Simulation summary

TiBr4 adsorbed on Al-terminated γ-TiAl(110) precovered with 8.8 CH3 per nm², supercell area of 1.37 nm² / rev-vdW-DF2 (remark: this method missed its lab check on clean surfaces; the surface itself rearranges; the layer rearranges into a lower form than its reference; the search may have missed a lower arrangement of the layer; may include a further rebuilding of the surface; the layer is metastable; it binds differently on the clean surface) / change in adsorption energy from the clean surface (positive if weaker) 1.75 eV
the reaction NH2N* → NHN* + H* on Pt(111) / r²SCAN+rVV10//rev-vdW-DF2 (remark: not checked against measurements) / reaction energy (each species adsorbed separately) 0.00 eV